First-principles data

## CH₂C(O)O + O → CHC(O)O + OH reaction with all species adsorbed on Ir(111)
optB88-vdW//rev-vdW-DF2 results
remark: the same calculation in rev-vdW-DF2 missed its lab check
activation barrier from reactants adsorbed at infinite separation: 1.60 eV

## perovskite SrTiO₃ with 2 Nb substituting for Ti and 1 Sr vacancy per 8 formula units, lowest arrangement found, stress-free, space group P2, pseudocubic axes a ≤ b ≤ c, single domain at 0 K and fixed strain
DFT (PBEsol) results
remark: the same calculation in r2SCAN+rVV10 missed its lab check; a very soft mode makes the permittivity uncertain along one axis; the cell is polar, so this may be a frozen ferroelectric's response; omits the quantum motion that keeps real SrTiO3 non-polar
minimum eigenvalue of the total (electronic + ionic) dielectric tensor: 76.8
second-largest eigenvalue of the total (electronic + ionic) dielectric tensor: 338
largest eigenvalue of the static dielectric tensor: 580

## gas-phase reaction Zr(NEtMe)4 → Zr(NHMe)(NEtMe)3 + C2H4
PBE0-D3(BJ) results
remark: not checked against measurements
ΔrH(298 K): 92.2 kJ mol⁻¹
ΔS(298 K, 1 bar) for the reaction: 168 J/(mol K)

## GaN (space group No. 186), 30° basal-plane Shockley partial, Burgers vector 1/3⟨1-100⟩, line along ⟨11-20⟩, glide plane (0001), core structure: Ga core: glide set, with its core atoms paired along the line; N core: glide set, unreconstructed, dipole array with cores 15 Å apart
HSE06 on r²SCAN geometries results
remark: not checked against measurements; the cell has little or no gap, so it may not be converged
total energy per unit length of dislocation line, E_core + Eel + ESF, Ga/N core average: 0.831 eV/Å

## amorphous 2:1:3 indium-gallium-zinc oxide, In atom (bonded to 5 O; 3.82 Å from the defect) at interstitial H (charge +1; as a hydroxyl; nearest metals Zn at 2.4 Å, Zn at 2.4 Å, In at 2.7 Å, In at 2.8 Å and In at 2.8 Å)
LAK on r²SCAN geometries results
remark: such values missed their lab check, which had only other elements; a learned potential made the glass
¹¹⁵In nuclear quadrupole coupling constant (C_Q): -307 MHz

## the Ni adatom on Al-terminated D513 Ni2Al3(10-10), ideal cut, lowest-energy termination
PBEsol + transition-state theory with r²SCAN vibrations results
remark: the same calculation in r2SCAN missed its lab check on pure metals' adatoms; a lower form of the defect may exist
log10 of the single-defect diffusivity in the [010] direction in cm² s⁻¹ at 300 °C: -11.4
decimal logarithm of the thickness-weighted surface mass diffusivity δD in cm³/s at 100 °C, [010] direction, in the stoichiometric crystal: -38.6
decimal logarithm of the thickness-weighted surface mass diffusivity δD in cm³/s at 300 °C, [010] direction, in the stoichiometric crystal: -28.2
decimal logarithm of the thickness-weighted surface mass diffusivity δD in cm³/s at 400 °C, [010] direction, in the stoichiometric crystal: -25.3

## W2N (space group I41/amd)
DFT (r2SCAN) results
remark: not checked against measurements; the lattice has imaginary phonons at 295 K in one or more functionals
ballistic-limit conductance per cross-sectional area, current crossing the (001) plane: 0.731 ×10¹⁵ S/m²
ballistic-limit conductance per cross-sectional area, current crossing the (100) plane: 0.882 ×10¹⁵ S/m²
ballistic-limit conductance per cross-sectional area, current crossing the (110) plane: 0.877 ×10¹⁵ S/m²
ballistic-limit conductance per cross-sectional area, current crossing the (101) plane: 0.873 ×10¹⁵ S/m²
ballistic-limit conductance per cross-sectional area, current crossing the (111) plane: 0.876 ×10¹⁵ S/m²
orientation-averaged ballistic conductance per unit area: 0.853 ×10¹⁵ S/m²

## the gas-phase dissociative ionization e⁻ + AlMe(SH) → AlMe + SH⁺ + 2 e⁻
B2GP-PLYP-D3(BJ)//ωB97X-D3(BJ) results
remark: not checked against measurements
0 K thermochemical limit for the reaction: 12.87 eV